Simulation summary

[ωB97M(2) with measured sublimation enthalpies] the reaction Ru(C6H6)(chd)(g) + 5 CH3CH2OH(g) → Ru(s) + 5 CH3CHO(g) + 6 C2H4(g), chd: 1,3-cyclohexadiene (remark: the same calculation in ωB97M-V missed its lab check): reaction enthalpy at 298 K = 4.81 eV
[ωB97M-V with measured sublimation enthalpies and rev-vdW-DF2's formation energy of the solid] the reaction Ni(CH2CHCH2)Cp(g) + 2 SiH3CH3(g) → NiSi2(s) + 5 C2H2(g) + 6 H2(g) (remark: this method missed its lab check): reaction enthalpy at 298 K = 9.12 eV
[ωB97M-V with measured sublimation enthalpies and rev-vdW-DF2's formation energy of the solid] deposition of WSi2(s) from WCl6(g) and 5 SiH4(g), releasing 3 SiCl2(g) and 10 H2(g) (remark: this method missed its lab check): reaction enthalpy at 298 K = -2.21 eV
[ωB97M(2) with measured sublimation enthalpies and rev-vdW-DF2's formation energy of the solid] reaction 2 IrCp(CO)2(g) + 11 AlH3(N(CH3)3)(g) → Ir2Al9(s) + 2 AlCp(g) + 11 N(CH3)3(g) + 4 CO(g) + 33/2 H2(g) (remark: the same calculation in ωB97M-V missed its lab check): reaction enthalpy at 298 K = 0.48 eV
[ωB97M-V with measured sublimation enthalpies] reaction RhF6(g) + 2 (CH3)2NNH2(g) → Rh(s) + 2 CH3NCH2(g) + N2(g) + 6 HF(g) (remark: this method missed its lab check): reaction enthalpy at 298 K = -10.24 eV
[ωB97M-V with measured sublimation enthalpies] reaction Mo(PhMe)2(g) + 22 (CH3)2NNH2(g) → Mo(s) + 22 HN(CH3)2(g) + 14 HCN(g) + 8 NH3(g) (remark: this method missed its lab check): reaction enthalpy at 298 K = -8.68 eV
[ωB97M(2) with measured sublimation enthalpies and rev-vdW-DF2's formation energy of the solid] the reaction Nb(N(CH3)2)5(g) + 19/2 SiH2Cl2(g) → NbSi2(s) + 4 SiHCl3(g) + 7/2 SiCl2(g) + 5 HCN(g) + 10 H2(g) + 5 CH4(g) (remark: the same calculation in ωB97M-V missed its lab check): reaction enthalpy at 298 K = 7.52 eV
[CCSD(T) with measured sublimation enthalpies and rev-vdW-DF2's formation energy of the solid] the reaction TaF5(g) + 13/4 SiH3CH3(g) → TaSi2(s) + 5/4 SiF4(g) + 13/4 H2(g) + 13/4 CH4(g): reaction enthalpy at 298 K = -4.33 eV
[ωB97M(2) with measured sublimation enthalpies and rev-vdW-DF2's formation energy of the solid] reaction 3 RhCp(CO)2(g) + 4 SiH3CH3(g) → Rh3Si4(s) + 19/5 CpH(g) + 6 CO(g) + 81/10 H2(g) (remark: the same calculation in ωB97M-V missed its lab check): reaction enthalpy at 298 K = 1.11 eV
[ωB97M-V with measured sublimation enthalpies and rev-vdW-DF2's formation energy of the solid] reaction Co(iPr-amd)2(g) + 4 SiH3Cl(g) → CoSi2(s) + 2 CH3CCH(g) + 2 SiCl2(g) + 4 CH3CN(g) + C2H4(g) + 11 H2(g), iPr-amd: N,N'-diisopropylacetamidinate (remark: this method missed its lab check): reaction enthalpy at 298 K = 10.25 eV
[ωB97M-V with measured sublimation enthalpies and rev-vdW-DF2's formation energy of the solid] reaction Ru(acac)2(CO)2(g) + 4 [AlH(CH3)2]2(g) → RuAl6(s) + 2 Al(acac)(CH3)2(g) + 2 CO(g) + 4 H2(g) + 12 CH3(g), acac: acetylacetonate (remark: this method missed its lab check): reaction enthalpy at 298 K = 17.92 eV
[ωB97M-V with measured sublimation enthalpies and rev-vdW-DF2's formation energy of the solid] the reaction RhH(PF3)4(g) + 1/3 Si3H8(g) → RhSi(s) + 4 PF3(g) + 11/6 H2(g) (remark: this method missed its lab check): reaction enthalpy at 298 K = -0.37 eV
[CCSD(T) with measured sublimation enthalpies and rev-vdW-DF2's formation energy of the solid] deposition of TiSi2(s) from TiCl4(g) and 2 Si2H6(g), releasing 2 SiCl2(g) and 6 H2(g): reaction enthalpy at 298 K = 1.58 eV
[CCSD(T) with measured sublimation enthalpies] the reaction IrCp(CO)2(g) + 1/4 CH3OH(g) → Ir(s) + CpH(g) + 9/4 CO(g): reaction enthalpy at 298 K = 1.19 eV
[ωB97M(2) with measured sublimation enthalpies and rev-vdW-DF2's formation energy of the solid] reaction Co(acac)3(g) + 3/2 SiH3Cl(g) → CoSi(s) + 9/4 CH3CHCHC(CH3)O(g) + 1/2 SiHCl3(g) + 15/4 CO(g) + 7/2 H2(g), acac: acetylacetonate (remark: the same calculation in ωB97M-V missed its lab check): reaction enthalpy at 298 K = 3.50 eV
[CCSD(T) with measured sublimation enthalpies and rev-vdW-DF2's formation energy of the solid] reaction Pt(CH3)2(CO)2(g) + SiH3N(CH3)2(g) → PtSi(s) + CH3NCH2(g) + 2 CO(g) + 2 H2(g) + 2 CH3(g): reaction enthalpy at 298 K = 2.88 eV
[ωB97M(2) with measured sublimation enthalpies and rev-vdW-DF2's formation energy of the solid] reaction 2 RuCp2(g) + 6 SiH3Cl(g) → Ru2Si3(s) + 3 SiCl2(g) + 10 C2H2(g) + 9 H2(g) (remark: the same calculation in ωB97M-V missed its lab check): reaction enthalpy at 298 K = 21.21 eV
[ωB97M-V with measured sublimation enthalpies and rev-vdW-DF2's formation energy of the solid] reaction 2 Rh(CH2CHCH2)(CO)2(g) + 9 AlH(CH3)2(g) → Rh2Al9(s) + 3 C2H2(g) + 4 CO(g) + 2 H2(g) + 9 CH3(g) + 9 CH4(g) (remark: this method missed its lab check): reaction enthalpy at 298 K = 8.00 eV
[ωB97M-V with measured sublimation enthalpies and rev-vdW-DF2's formation energy of the solid] reaction Al(CH3CH(CH2)CH3)3(g) + CoH(PF3)4(g) → CoAl(s) + 3 CH3C(CH2)CH3(g) + 4 PF3(g) + 2 H2(g) (remark: this method missed its lab check): reaction enthalpy at 298 K = 1.68 eV
[ωB97M-V with measured sublimation enthalpies and rev-vdW-DF2's formation energy of the solid] reaction Cu(P(CH3)3)(acac)(g) + 3/2 [Al(N(CH3)2)3]2(g) + 7/2 H2(g) → CuAl2(s) + Al(N(CH3)2)2(acac)(g) + P(CH3)3(g) + 7 HN(CH3)2(g), acac: acetylacetonate (remark: this method missed its lab check): reaction enthalpy at 298 K = 2.78 eV
[ωB97M(2) with measured sublimation enthalpies and rev-vdW-DF2's formation energy of the solid] reaction Rh(CH2CHCH2)3(g) + Al(CH3)3(g) + 7/3 H2(g) → RhAl(s) + 29/9 CH3CHCH2(g) + 7/3 CH4(g) (remark: the same calculation in ωB97M-V missed its lab check): reaction enthalpy at 298 K = -5.03 eV
[CCSD(T) with measured sublimation enthalpies and rev-vdW-DF2's formation energy of the solid] reaction Ti(N(CH3)2)2Cl2(g) + 3 Al(CH3)3(g) → Al3Ti(s) + 2 CH3NCH2(g) + 9/2 C2H6(g) + 2 HCl(g): reaction enthalpy at 298 K = 1.79 eV
[ωB97M(2) with measured sublimation enthalpies and rev-vdW-DF2's formation energy of the solid] reaction 8 Al(CH3CH(CH2)CH3)3(g) + TaI5(g) → Al3Ta(s) + 5 Al(CH3CH(CH2)CH3)2I(g) + 14 CH3C(CH2)CH3(g) + 7 H2(g) (remark: the same calculation in ωB97M-V missed its lab check): reaction enthalpy at 298 K = 5.88 eV
[ωB97M(2) with measured sublimation enthalpies and rev-vdW-DF2's formation energy of the solid] reaction 6 Pt(CH3)2(cod)(g) + 5 SiHCl3(g) → Pt6Si5(s) + 6 CH2CHCCH(g) + 12 C2H2(g) + 7 H2(g) + 12 CH3(g) + 15 HCl(g), cod: 1,5-cyclooctadiene (remark: the same calculation in ωB97M-V missed its lab check): reaction enthalpy at 298 K = 62.96 eV
[CCSD(T) with measured sublimation enthalpies and rev-vdW-DF2's formation energy of the solid] reaction 3 Ir(EtCp)(cod)(g) + 5 SiH3CH3(g) → Ir3Si5(s) + 3 cyclo[C(CHCH3)CHCHCHCH](g) + 3 CHCCCH(g) + 17/2 C2H2(g) + 23 H2(g), cod: 1,5-cyclooctadiene: reaction enthalpy at 298 K = 33.00 eV